First-principles data

Formula; Space group; Case; Method; Remark; Result
Ru(0001) (clean surface); -; "surface Ru atom (bonded to 9 Ru, and to 2 C of the adsorbate; 0.1 Å above the adsorbate-free surface's top heavy atom) beside intact adsorbed imidazole, 0.99 nm⁻² coverage"; r2SCAN+rVV10; -; "minimum Ru–Ru bond length 2.68 Å; max. Ru-Ru bond distance 2.74 Å; closest Ru–C contact distance to the adsorbate 2.16 Å; maximum Ru–C bond distance to the adsorbate 2.27 Å"
oxygen vacancy near the a-HfO2/a-SiO2 interface; -; 5.4 Å into the amorphous SiO2 from interface 1, total charge 0, reaction: Si-Si + H2 → Si-H + H-Si; HISS; "one path at one site in one model; the products have a lower arrangement; not checked against measurements"; EFS − E(site⁰) − E(H2, gas) 1.58 eV
reaction SiC* → C* + Si* on Si-terminated CoSi2(111); -; -; harmonic transition-state theory on optB88-vdW//rev-vdW-DF2; the same calculation in rev-vdW-DF2 missed its lab check on barriers; "log10 kf(200 °C) in s⁻¹ 2.4; log10 kf(300 °C) in s⁻¹ 4.2; log10 kf(400 °C) in s⁻¹ 5.5"
parallel bilayer of SnS2 with its upper layer shifted 7/12 of the cell's long diagonal from AbC CaB stacking; -; sites lettered from the bottom, anions in capitals, AbC AbC is at 1/3; r2SCAN+rVV10; not checked against measurements; "ΔE_stack vs. AbC AbC 14.71 meV per unit cell; van der Waals gap (distance between facing atomic planes) 3.179 Å"
first transition state in the aqueous cleavage of the Si-C bond of SiF3-CH(SiH3)2 (a cluster model of SiC or SiCO) by water; -; "3 further explicit waters, in pure water, associative path; at this point: 2 Si-O bonds form"; B3LYP-D4/C-PCM; -; "d(Si–C) for the bond to the leaving group 1.876 Å; magnitude of the imaginary frequency ν‡ 92 cm⁻¹"
bare (100) face of TiN; -; "reaction [C2H3O2]* + MoO2Cl2 → Cl* + [C2H3O2]MoO2Cl* at a full inhibitor layer of acetic acid (bound by AcOH → C2H3O2* + ½ H2; 5.6 per nm²), 10 Pa gas pressure, 1.78 nm² cell"; transition-state theory on optB88-vdW//r2SCAN+rVV10; "not checked against measurements; from a constrained structure, not a true saddle; the adsorbed precursor is ionized, so this holds only at about one per cell; with estimated vibrations"; "Arrhenius Ea of the reaction from the adsorbed state at 400 °C 1.06 eV; common logarithm of the forward reaction rate coefficient (per second, from the adsorbed state) at 400 °C 2.6; log10(r_fwd / s⁻¹) per site at 400 °C, reverse reaction neglected -4.9"
W(110) (clean surface); -; "Al atom (in AlCl; bonded to Cl, and to 4 W of the surface) of reacted AlCl3 (split into AlCl (on W) and 2 × Cl (on W)), 0.88 nm⁻² coverage"; PBEsol ΔSCF on r2SCAN+rVV10 geometries; "its lab check passed, but had no case like this; its calibration, in a metal, may not carry over; other products may be lower"; binding energy Eb of the aluminum 2p3/2 level with respect to the Fermi energy after calibration to one experimental line 72.56 eV
AlN (aluminum nitride); P63mc; cleavage through a sheet of In on Al sites in the (10-10) plane, hexagonal wurtzite, indium sheet concentration 1.62 atoms per nm² or 1 for every 4 primitive 2D cells, uncharged cell, split between atomic planes spaced 1.79 Å, each surface exposing both Al and N; HSE06 on r2SCAN geometries; "not checked against measurements; may depend on the slab's thickness"; "change in relaxed work of separation per In atom (bulk-to-surface segregation energy, negative if embrittling) -0.60 eV; relative change in relaxed work of separation with respect to the pure crystal -3.3 %; ideal work of separation to form two relaxed surfaces 4.52 J m⁻²"
a single Al adatom on bare Si(100), with buckled dimers (p(2×2)); -; -; transition-state theory on rev-vdW-DF2 with r2SCAN+rVV10's prefactor; the same calculation in r2SCAN+rVV10 missed its lab check on barriers; "rate constant k_hop(25 °C) per path, easiest direction 3.4e+06 s⁻¹; rate constant k_hop(100 °C) per path, easiest direction 5.4e+07 s⁻¹; rate constant k_hop(250 °C) per path, easiest direction 1.3e+09 s⁻¹; rate constant k_hop(400 °C) per path, easiest direction 7.3e+09 s⁻¹"
adsorbed CF3C(O)CC(CF)O on Cu(111); -; -; rev-vdW-DF2; -; "q_Bader(ads) -1.38 e; adsorption-induced work function change at a coverage of one adsorbate per 1.41 nm² 0.89 eV; highest harmonic vibrational frequency of the adsorbate 1602 cm⁻¹"
4H-SiC(000-1), otherwise H-terminated; -; "reaction H2(g) + Cl* → H* + HCl(g) (exchange with a surface group; the two bonds swap partners) at a surface C atom, H adsorbed on a neighbouring C atom, 0.98 nm² slab cell"; r2SCAN+rVV10; not checked against measurements; "E_ads before reaction (negative = bound) -0.05 eV; reaction energy ΔE, separated reactants → separated products -0.68 eV; product-complex energy relative to the separated reactants (products adsorbed, not yet desorbed) -0.83 eV; desorption energy of the gaseous product 0.15 eV"
SiGe (F-43m) with B on 3.12% of the Si sites (7.3×10²⁰ cm⁻³); -; ordered alloy, periodic array of neutral dopants, at the undoped r2SCAN lattice, no spin-orbit coupling; TASK on r2SCAN geometries; the same calculation in HSE06 missed its lab check; "optical effective mass of holes m*_opt 0.293 mₑ; Drude plasma frequency 1.86 eV"